1. Si_Al substitutional at a three-N-backed Al dangling-bond site near a Si3N4/polar-face Al0.25Ga0.75N interface, cation-polar (0001) Al0.25Ga0.75N/Si3N4 interface #1, site 0.7 Å into Al0.25Ga0.75N: HISS (remark: one site in one model; the defect moves or rebonds away from this site; a hybrid's energy for a metal is a doubtful reference; not checked against measurements) passivation reaction energy (negative if exothermic) exchanging atoms with Si and fcc Al (Fermi level at mid-gap of Al0.25Ga0.75N) 1.31 eV